Crystal & Space group & System & Method & Volume [Å³/atom] \\
\hline
rhombohedral F6 Fe1 Mg1 & R-3, #148 & biaxially strained by +0.8% in the (0001) plane & r2SCAN+rVV10 & 11.6 \\
cubic Mg1 Pd2 Sn1 & Fm-3m, #225 & - & HSE06 & 16.7 \\